Calculated properties

B3N2P [P3m1], point defect V(B) (q = 0) (next to 4 N), supercell of 24 atoms / optB86b-vdW (remark: doubtful) / density of states within about 0.4 eV of the Fermi level 0.113 states/eV per atom
Sc6CdIn [P-6m2], point defect Hg(In), sublattice concentration 1/6 / r²SCAN (remark: doubtful) / density of states within about 0.4 eV of the Fermi level 1.228 states/eV per atom